Simulation summary

Calculations on HgSnSeTe (space group P4/mmm) with PET-OMat-S (machine-learned potential) (remark: doubtful: it includes the strain energy of another functional's geometry) yield an energy relative to the Amm2 structure of -71.73 meV/atom.
With SCAN, we obtain for WIr$_2$Co (space group I4/mmm, no. 139) (remark: doubtful: it includes the strain energy of another functional's geometry) an energy relative to the Amm2 structure of 6.12 meV/atom.
Calculations on Ca$_2$BiTaO$_6$ (space group C2/m, no. 12) with WC (remark: doubtful: it includes the strain energy of another functional's geometry) yield an energy relative to the Amm2 structure of -131.8 meV/atom.
With LAK, we obtain for KLaHf$_2$O$_6$ (space group Amm2, no. 38) (started as Cm) (remark: doubtful: it includes the strain energy of another functional's geometry) an energy relative to the Amm2 structure of -0.010 meV/atom.
With AM05, we obtain for SrSnS2 (space group Pmc21) an energy relative to the Amm2 structure of -19.04 meV/atom.
Calculations on FePdNi (space group Cmcm, no. 63) with r²SCAN (remark: doubtful: it includes the strain energy of another functional's geometry) yield an energy relative to the Amm2 structure of 4.55 meV/atom.